LDA run on La3Y (space group Pm-3m) (remark: doubtful) finished: energy of mixing from La and Y in the Fm-3m structure = 4.917 meV/atom